Task: estimate the r²SCAN result for Al substituting for Zn in TaNiCuZn (space group F-43m) (1 in 8).
Answer: N(E) within ~0.4 eV of EF 0.371 states/eV per atom